1. rhombohedral NbNBr in R-3m, rhombohedral: r2SCAN+rVV10 magnetic moment 0.00 μB per atom
2. cubic CsMgF3 in Pm-3m, cubic: r2SCAN centre of the filled Cs p states -3.69 eV, height of the F p band's lower edge above the Cs p band's upper edge -2.35 eV